{"compound": "InGaNAs", "space_group": "R3m", "system": "(11-20) surface, 5.7 Å film", "method": "DFT-r2SCAN", "surface formation energy [J/m2]": 0.82}
{"compound": "InAlO3", "space_group": "C2/m, No. 12", "system": "(100) surface plane, 18.9 Å thin film", "method": "PBE+D3(BJ)", "remark": "doubtful: it includes the strain energy of another functional's geometry", "surface formation energy [J/m2]": 0.65}
{"compound": "B2 iron monoaluminide", "system": "(110) surface plane, 8.1 Å thin film", "method": "EAM (force field)", "surface formation energy [J/m2]": 1.18}
{"compound": "MgSiO3 (magnesium metasilicate)", "space_group": "C2/m, No. 12", "system": "(001) surface plane, 5.6 Å thin film", "method": "rigid-ion Morse (force field)", "surface formation energy [J/m2]": 1.39}
{"compound": "ordered Mg0.6Zn0.4O", "space_group": "C2/m, No. 12", "system": "(100) surface plane, 17.5 Å thin film", "method": "rigid-ion Morse (force field)", "surface formation energy [J/m2]": 2.78}
{"compound": "PtCuSn2", "space_group": "Pnnm, No. 58", "system": "(010) surface plane, 10.7 Å thin film", "method": "DFT-PBE", "surface formation energy [J/m2]": 0.83}
{"compound": "w-aluminum nitride", "system": "(10-10) surface plane, 8.1 Å thin film", "method": "RPBE", "remark": "doubtful: it includes the strain energy of another functional's geometry", "surface formation energy [J/m2]": 2.01}
{"compound": "YCuTe2", "space_group": "P3m1, No. 156", "system": "(11-20) surface plane, 8.6 Å thin film", "method": "DFT (LDA)", "remark": "doubtful: it includes the strain energy of another functional's geometry", "surface formation energy [J/m2]": 0.70}
{"compound": "PtSeTe", "space_group": "P3m1, No. 156", "system": "(11-20) surface plane, 9.8 Å thin film", "method": "WC", "remark": "doubtful: it includes the strain energy of another functional's geometry", "surface formation energy [J/m2]": 0.90}
{"compound": "Sc2O3", "space_group": "C2/m", "system": "(100) surface, 11.3 Å film", "method": "PW91", "remark": "doubtful: it includes the strain energy of another functional's geometry", "surface formation energy [J/m2]": 0.92}
{"compound": "Ta2O5 (tantalum pentoxide)", "space_group": "Cmmm, No. 65", "system": "(100) surface plane, 3.9 Å thin film", "method": "MACE-MPA-0 (machine-learned potential)", "surface formation energy [J/m2]": 0.54}
{"compound": "4H-silver", "space_group": "P6_3/mmc, No. 194", "system": "(0001) surface plane, 16.3 Å thin film", "expt.": "Ag (Fm-3m): mean surface energy = 1.14 J/m² (crystal-vapour)", "method": "DFT-PBEsol", "surface formation energy [J/m2]": 1.01}
{"compound": "Mg5ZnO6", "space_group": "C2/m", "system": "(100) surface, 19.0 Å film", "method": "vdW-DF2", "remark": "doubtful: it includes the strain energy of another functional's geometry", "surface formation energy [J/m2]": 0.90}
{"compound": "Ag2LiCl2Br", "space_group": "P3m1", "system": "(11-20) surface, 5.8 Å film", "method": "DFT-PBEsol", "surface formation energy [J/m2]": 0.11}
{"compound": "Zr6CN5", "space_group": "C2/m", "system": "(100) surface, 14.7 Å film", "method": "SevenNet-0 (machine-learned potential)", "surface formation energy [J/m2]": 2.03}
{"compound": "ordered GaP0.5Sb0.5", "space_group": "Pmn2_1, No. 31", "system": "(110) surface plane, 10.7 Å thin film", "method": "RPBE", "remark": "doubtful: it includes the strain energy of another functional's geometry", "surface formation energy [J/m2]": 0.27}